Calculated properties

Q: What does ωB97X-D3(BJ) give for the gas-phase ligand exchange NiCp2 + AlH3 → NiHCp + AlH2Cp?
A: The R_Ni–C (reacting bond in reactant 1) is 2.19 Å, the Mayer bond index for the Ni-C bond that reacts in the first reactant is 1.87, the Ni partial charge in the first reactant (Hirshfeld scheme) is 0.23 e, the length of the reacting Al–H bond in the second reactant is 1.59 Å, the MBO of the reacting Al–H bond in reactant 2 is 0.95 and the q_Hirshfeld(Al) in reactant 2 is 0.49 e.

Task: estimate the ωB97X-D3(BJ) result for gaseous Ni(CO)⁺ (doublet, cation of: carbonylnickel).
Answer: distance between Ni and C 1.920 Å

Task: estimate the ωB97X-D3(BJ) result for the transition state of the gas-phase ligand exchange Ni(CH2CHCH2)Cp + AlCl3 → Ni(CH2CHCH2)Cl + AlCpCl2 (singlet path, step 1 of 2).
Answer: Ni–C distance (bond broken in the reaction) 2.05 Å, bond order (Mayer) of the Ni–C bond broken on going from reactants to products 1.22, Al–Cl distance (bond broken in the reaction) 2.15 Å, bond order (Mayer) of the Al–Cl bond broken on going from reactants to products 0.96, d(Ni–Cl) for the bond formed by the reaction 2.74 Å and nickel-chlorine bond order from Mayer analysis for the bond that the reaction forms 0.21

Task: estimate the ωB97X-D3(BJ) result for gaseous Ni(CO)⁻ (doublet, anion of: carbonylnickel).
Answer: distance between Ni and C 1.674 Å

Q: What does ωB97X-D3(BJ) give for the transition state of the gas-phase protolysis NiCp2 + HCl → NiCpCl + CpH (reaction path with spin multiplicity 3)?
A: The r(Ni–C) for the bond being broken is 2.24 Å, the MBO(Ni–C) for the breaking bond is 0.97, the r(H–Cl) for the bond being broken is 1.44 Å, the MBO(H–Cl) for the breaking bond is 0.63, the r(Ni–Cl) for the bond being formed is 2.39 Å and the MBO of the forming Ni–Cl bond is 0.44.

Task: estimate the ωB97X-D3(BJ) result for the transition state of the gas-phase silylation Ni(CH2CHCH2)Cp + SiH4 → Ni(CH2CHCH2)(SiH3) + CpH (on the singlet potential energy surface).
Answer: r(Ni–C) for the bond being broken 2.01 Å, MBO(Ni–C) for the breaking bond 0.96, r(H–Si) for the bond being broken 2.02 Å, MBO(H–Si) for the breaking bond 0.22, r(Ni–Si) for the bond being formed 2.26 Å and MBO of the forming Ni–Si bond 0.65

Task: estimate the ωB97X-D3(BJ) result for gaseous Ni(CO)2(NH3) (name: amminedicarbonylnickel).
Answer: Ni–C interatomic distance (central atom to ligand) 1.764 Å, distance between Ni and N 2.062 Å, θ_C-Ni-C 120 ° and angle subtended at Ni by C and N 120 °

Task: estimate the ωB97X-D3(BJ) result for the reactant complex of the gas-phase ligand exchange Ni(CH2CHCH2)Cp + Zn(C2H5)2 → Ni(C2H5)Cp + Zn(CH2CHCH2)(C2H5) (spin singlet).
Answer: Ni–C distance (bond broken in the reaction) 1.96 Å, bond order (Mayer) of the Ni–C bond broken on going from reactants to products 2.02, Zn–C distance (bond broken in the reaction) 1.97 Å, bond order (Mayer) of the Zn–C bond broken on going from reactants to products 0.98, d(Ni–C) for the bond formed by the reaction 3.73 Å and nickel-carbon bond order from Mayer analysis for the bond that the reaction forms 0.00

Q: What does ωB97X-D3(BJ) give for gaseous Ni(CO)3(N2) (name: tricarbonyl(dinitrogen)nickel)?
A: The Ni–C interatomic distance (central atom to ligand) is 1.821 Å, the Ni–N interatomic distance (central atom to ligand) is 1.992 Å, the θ_C-Ni-C is 112 ° and the angle subtended at Ni by C and N is 107 °.

Q: What does ωB97X-D3(BJ) give for the gas-phase protolysis Ni(CH2CHCH2)Cp + HI → Ni(CH2CHCH2)I + CpH?
A: The R_Ni–C (reacting bond in reactant 1) is 2.08 Å, the Mayer bond index for the Ni-C bond that reacts in the first reactant is 1.74, the Ni partial charge in the first reactant (Hirshfeld scheme) is 0.10 e, the length of the reacting H–I bond in the second reactant is 1.61 Å and the MBO of the reacting H–I bond in reactant 2 is 0.99.

Q: What does ωB97X-D3(BJ) give for gaseous Ni(CO)(N2) (name: carbonyl(dinitrogen)nickel)?
A: The distance between Ni and C is 1.739 Å, the Ni–N interatomic distance (central atom to ligand) is 1.833 Å and the angle subtended at Ni by C and N is 180 °.

Q: What does ωB97X-D3(BJ) give for gaseous Ni(CO)2(SMe2)⁻ (doublet, anion of: dicarbonyl(dimethyl sulfide)nickel) (remark: more diffuse functions might bind the anion more)?
A: The Ni–C interatomic distance (central atom to ligand) is 1.757 Å, the distance between Ni and S is 2.178 Å, the θ_C-Ni-C is 131 ° and the angle subtended at Ni by C and S is 115 °.

Task: estimate the ωB97X-D3(BJ) result for the product complex of the gas-phase silylation Ni(CH2CHCH2)Cp + Si2H6 → Ni(SiH3)Cp + SiH3CH2CHCH2 (spin singlet).
Answer: Ni–C distance (bond broken in the reaction) 1.98 Å, bond order (Mayer) of the Ni–C bond broken on going from reactants to products 1.33, d(Si–Si) of the breaking bond 3.86 Å, MBO of the breaking Si–Si bond 0.00, d(Ni–Si) for the bond formed by the reaction 2.20 Å and nickel-silicon bond order from Mayer analysis for the bond that the reaction forms 0.84

Q: What does ωB97X-D3(BJ) give for the reactant complex of the gas-phase protolysis NiCp2 + HCOOH → Ni(HCOO)Cp + CpH (triplet)?
A: The Ni–C distance (bond broken in the reaction) is 2.19 Å, the bond order (Mayer) of the Ni–C bond broken on going from reactants to products is 1.92, the H–O distance (bond broken in the reaction) is 0.98 Å, the bond order (Mayer) of the H–O bond broken on going from reactants to products is 0.90, the d(Ni–O) for the bond formed by the reaction is 3.71 Å and the nickel-oxygen bond order from Mayer analysis for the bond that the reaction forms is 0.00.

Q: What does ωB97X-D3(BJ) give for the transition state of the gas-phase ligand exchange Ni(CH2CHCH2)Cp + AlH3 → NiHCp + AlH2(CH2CHCH2) (step 1 of 2 along the singlet reaction coordinate) (remark: spin-contaminated)?
A: The Ni–C distance (bond broken in the reaction) is 1.97 Å, the bond order (Mayer) of the Ni–C bond broken on going from reactants to products is 1.71, the Al–H distance (bond broken in the reaction) is 1.62 Å, the bond order (Mayer) of the Al–H bond broken on going from reactants to products is 0.81, the d(Ni–H) for the bond formed by the reaction is 2.21 Å and the nickel-hydrogen bond order from Mayer analysis for the bond that the reaction forms is 0.14.

Task: estimate the ωB97X-D3(BJ) result for the saddle point for the gas-phase Ni(CH2CHCH2)2 + Si2H6 → Ni(CH2CHCH2)(SiH3) + SiH3CH2CHCH2 silylation reaction (on the singlet potential energy surface).
Answer: r(Ni–C) for the bond being broken 1.99 Å, MBO(Ni–C) for the breaking bond 1.31, scissile Si–Si bond length 3.26 Å, MBO(Si–Si) for the bond being broken 0.07, r(Ni–Si) for the bond being formed 2.23 Å and MBO of the forming Ni–Si bond 0.72

Q: What does ωB97X-D3(BJ) give for the gas-phase ligand exchange Ni(CH2CHCH2)Cp + AlI3 → NiCpI + Al(CH2CHCH2)I2?
A: The R_Ni–C (reacting bond in reactant 1) is 1.94 Å, the Mayer bond index for the Ni-C bond that reacts in the first reactant is 1.96, the Ni partial charge in the first reactant (Hirshfeld scheme) is 0.10 e, the length of the reacting Al–I bond in the second reactant is 2.43 Å, the MBO of the reacting Al–I bond in reactant 2 is 1.29 and the q_Hirshfeld(Al) in reactant 2 is 0.35 e.

Task: estimate the ωB97X-D3(BJ) result for the gas-phase ligand-exchange TS for Ni(CH2CHCH2)2 + AlCl3 → Ni(CH2CHCH2)Cl + Al(CH2CHCH2)Cl2 (step 1 of 2 along the singlet reaction coordinate).
Answer: Ni–C distance (bond broken in the reaction) 2.09 Å, bond order (Mayer) of the Ni–C bond broken on going from reactants to products 0.77, Al–Cl distance (bond broken in the reaction) 2.20 Å, bond order (Mayer) of the Al–Cl bond broken on going from reactants to products 0.81, d(Ni–Cl) for the bond formed by the reaction 2.32 Å and nickel-chlorine bond order from Mayer analysis for the bond that the reaction forms 0.46

Q: What does ωB97X-D3(BJ) give for the transition state of the gas-phase protolysis Ni(CH2CHCH2)Cp + CH3OH → Ni(CH3O)Cp + CH3CHCH2 (singlet path) (remark: spin-contaminated)?
A: The r(Ni–C) for the bond being broken is 2.06 Å, the MBO(Ni–C) for the breaking bond is 0.94, the r(H–O) for the bond being broken is 1.25 Å, the MBO(H–O) for the breaking bond is 0.38, the r(Ni–O) for the bond being formed is 1.89 Å and the MBO of the forming Ni–O bond is 0.56.

Task: estimate the ωB97X-D3(BJ) result for gaseous Ni(CO)2⁻ (doublet, anion of: dicarbonylnickel).
Answer: Ni–C interatomic distance (central atom to ligand) 1.758 Å and θ_C-Ni-C 180 °